First-principles data

When the Cr(C) defect in diamond (carbon) is calculated with r2SCAN meta-GGA (remark: this charge state isn't settled), the Cr–C nearest-neighbour bond length for charge +1 is 1.75 angstrom, the off-center displacement of Cr (charge state +1) is 0.06 angstrom, the Cr–C nearest-neighbour bond length for charge 0 is 1.76 angstrom, the off-center displacement of Cr (charge state 0) is 0.03 angstrom, the Cr–C nearest-neighbour bond length for charge -1 is 1.75 angstrom and the off-center displacement of Cr (charge state -1) is 0.02 angstrom.